DFT results

r2SCAN run on Ho₃Ir (#62) finished: unscreened plasma energy of free electrons = 1.92 eV, least unscreened plasma energy over polarisations = 1.85 eV, lowest plasmon = 13.39 eV, plasmonic quality −ε1/ε2 at 633 nm = 0.07, sunlight absorbed by an opaque piece = 45 %, daylight through a 10 nm film = 30 %